Simulation summary

| formula | symmetry | case | theory | remark | result |
|---|---|---|---|---|---|
| monoclinic InGaZnO4 (indium gallium zinc oxide) | P2/m | (Si_Ga–N_O) defect complex, Ga and Zn ordered in rows, charge 0, C1 symmetry, local vibrational mode: the 3rd highest of 4, mainly a stretch of O-Si | r²SCAN | - | normalized kinetic energy distribution (KED) weight in the mode for a neighboring O atom 1.69 Å away from the defect's Si 0.59; KE(defect Si)/KE(mode) 0.17; normalized kinetic energy distribution (KED) weight in the mode for a neighboring O atom 1.68 Å away from the defect's Si 0.15; KE(defect N)/KE(mode) 0.03; normalized kinetic energy distribution (KED) weight in the mode for a neighboring O atom 1.66 Å away from the defect's Si 0.02 |
| monoclinic HfO2 | P21/c | (N_i–Si_Hf) defect complex, charge +3, C1 symmetry, local vibrational mode: the 3rd highest of 4 | r²SCAN | may lie within the host's longitudinal optical band | normalized kinetic energy distribution (KED) weight in the mode for a neighboring O atom 1.72 Å away from the defect's Si 0.02 |
| beta-Si3N4 | P63/m | (C_Si–C_Si) defect complex, charge -4, C1 but nearly Cs symmetry, local vibrational mode: the 3rd highest of 5 found about its light atoms | r²SCAN | the structure may be metastable in r2SCAN; further local modes may be missing; may lie within the host's longitudinal optical band | mode kinetic energy fraction on the defect C closest to C 0.54; fractional contribution to the mode's kinetic energy from the larger contributor of 2 nitrogen atoms 1.43 Å from the defect's carbon 0.20; fraction of the mode's kinetic energy on an N atom 1.43 Å from the defect's C (smaller fraction of 2 such atoms) 0.19; angle of the motion from the c axis (for the defect's C nearest to C) 0 degrees |
| GaN (gallium nitride) | - | (F_N–B_Ga) defect complex, charge 0, C3v symmetry, local vibrational mode: the 2nd highest of 5, 2-fold degenerate | r²SCAN | may lie within the host's longitudinal optical band | KE(defect B)/KE(mode) 0.45; normalized kinetic energy distribution (KED) weight in the mode for a neighboring N atom 1.62 Å away from the defect's B 0.13; fractional contribution to the mode's kinetic energy from the larger contributor of 2 nitrogen atoms 1.61 Å from the defect's boron 0.08; fraction of the mode's kinetic energy on an N atom 1.61 Å from the defect's B (smaller fraction of 2 such atoms) 0.08; KE(defect F)/KE(mode) 0.03 |
| sapphire (Al2O3) | - | (H_i–C_O) defect complex, charge +3, C1 symmetry, local vibrational mode: the 4th highest of 4 | r²SCAN | - | KE(defect C)/KE(mode) 0.60; normalized kinetic energy distribution (KED) weight in the mode for a neighboring O atom 1.47 Å away from the defect's C 0.21; normalized kinetic energy distribution (KED) weight in the mode for a neighboring O atom 1.51 Å away from the defect's C 0.08; angle between the c axis and the displacement of the defect C atom 23 degrees |
| α-quartz SiO2 | - | (O_i–C_Si) defect complex, charge +1, C1 symmetry, local vibrational mode: the highest of 2 | r²SCAN | - | KE(defect C)/KE(mode) 0.67; normalized kinetic energy distribution (KED) weight in the mode for a neighboring O atom 1.28 Å away from the defect's C 0.22; normalized kinetic energy distribution (KED) weight in the mode for a neighboring O atom 1.29 Å away from the defect's C 0.06; angle between the c axis and the displacement of the defect C atom 43 degrees |
| 4H-SiC | P63mc | As on Si's site next to interstitial H, 4H polytype, charge 0, Cs symmetry, local vibrational mode: the 2nd highest of 3 | r²SCAN | - | KE(defect H)/KE(mode) 0.94; fraction of the mode's kinetic energy on a C atom 2.22 Å from the defect's H atom 0.03; angle between the c axis and the displacement of the defect H atom 38 degrees |
| bixbyite In2O3 | Ia-3 | interstitial F next to interstitial H, charge 0, C1 symmetry, local vibrational mode: the 2nd highest of 6, a bend or wag of H across its bond to O | r²SCAN | - | KE(defect H)/KE(mode) 0.94; normalized kinetic energy distribution (KED) weight in the mode for a neighboring O atom 0.98 Å away from the defect's H 0.04; tilt of the defect H atom's oscillation direction away from ⟨110⟩ 17 degrees |
| anatase TiO2 | - | (H_i–N_O) defect complex, charge 0, Cs symmetry, local vibrational mode: the 2nd highest of 2, a bend or wag of H across its bond to N | r²SCAN | may lie within the host's longitudinal optical band | KE(defect H)/KE(mode) 0.81; KE(defect N)/KE(mode) 0.09; angle between the c axis and the displacement of the defect H atom 90 degrees |
| zinc-blende SiGe | F-43m | interstitial H next to interstitial O, an ordered alloy, charge -1, Cs symmetry, local vibrational mode: the 5th highest of 8, mainly a stretch of Ge-O | r²SCAN | - | KE(defect O)/KE(mode) 0.62; fraction of the mode's kinetic energy on a Si atom 1.60 Å from the defect's H atom 0.22; fraction of the mode's kinetic energy on a Ge atom 1.81 Å from the defect's O atom 0.15; tilt of the defect O atom's oscillation direction away from ⟨110⟩ 12 degrees |
| beta-Ga2O3 | - | (H_i–Al_Ga) defect complex, charge +1, at a 6-fold site of Ga, Cs symmetry, local vibrational mode: the highest of 2, mainly a stretch of O-H | r²SCAN | - | KE(defect H)/KE(mode) 0.94; normalized kinetic energy distribution (KED) weight in the mode for a neighboring O atom 0.97 Å away from the defect's H 0.06 |
| Si | - | (H_i–Sb_Si) defect complex, charge 0, C3v symmetry, local vibrational mode: the 2nd highest of 2, a bend or wag of H across its bond to Si, 2-fold degenerate | r²SCAN | - | KE(defect H)/KE(mode) 0.98 |
| m-ZrO2 | - | (O_i–O_i) defect complex, charge +2, C1 symmetry, local vibrational mode: the 2nd highest of 2 | r²SCAN | may lie within the host's longitudinal optical band | share of the mode's kinetic energy (on the defect's O with the shorter distance to its nearest O) 0.49; squared amplitude of the normalized mass-weighted eigenvector on one O atom at a distance of 1.45 Å from the defect O 0.34; squared amplitude of the normalized mass-weighted eigenvector on one O atom at a distance of 1.49 Å from the defect O 0.12 |
| GaAs (gallium arsenide) | - | (H_i–Be_Ga) defect complex, charge 0, C3v symmetry, local vibrational mode: the 4th highest of 4 | r²SCAN | - | KE(defect Be)/KE(mode) 0.86; tilt of the defect Be atom's oscillation direction away from ⟨111⟩ 1 degrees |
| cubic BAs | F-43m | interstitial H next to interstitial H, charge 0, C3v symmetry, local vibrational mode: the highest of 6, mainly a stretch of B-H | r²SCAN | the cell may be too small | mode KE fraction carried by the defect H closest to B 0.93; fraction of the mode's kinetic energy on a B atom 1.18 Å from the defect's H atom 0.07; tilt of the mode eigenvector away from a ⟨111⟩ direction at the defect H closest to B 0 degrees |
| monoclinic HfZrO4 (hafnium zirconium oxide) | Pc | (O_i–H_i) defect complex, polar orthorhombic phase, Hf and Zr in alternate (001) planes, charge -3, C1 symmetry, local vibrational mode: the highest of 4 | r²SCAN | - | KE(defect H)/KE(mode) 0.98 |
| AlAs (aluminum arsenide) | - | H_i, charge -1, C2v symmetry, local vibrational mode: the highest of 4 | r²SCAN | the cell may be too small | KE(defect H)/KE(mode) 0.99; tilt of the defect H atom's oscillation direction away from ⟨110⟩ 2 degrees |
| h-BN | P63/mmc | vacancy of B next to interstitial H, at the measured lattice, charge -2, C1 symmetry, local vibrational mode: the only one, mainly a stretch of N-H | r²SCAN | the structure may be metastable in r2SCAN | KE(defect H)/KE(mode) 0.92; normalized kinetic energy distribution (KED) weight in the mode for a neighboring N atom 1.06 Å away from the defect's H 0.07; angle between the c axis and the displacement of the defect H atom 87 degrees |
| zinc-blende GaP | F-43m | Cd on Ga's site next to interstitial H, charge 0, C3v symmetry, local vibrational mode: the 2nd highest of 4, a bend or wag of H across its bond to P, 2-fold degenerate | r²SCAN | - | KE(defect H)/KE(mode) 0.47; fraction of the mode's kinetic energy on a P atom 1.40 Å from the defect's H atom 0.30; mode kinetic energy fraction on the top contributor of 3 nearby Ga atoms 0.03; fractional contribution of a nearby gallium atom to the kinetic energy of the mode (2nd highest of 3 such contributions) 0.02; fraction of the mode's kinetic energy on a nearby Ga atom (3rd largest contribution among 3 such atoms) 0.02 |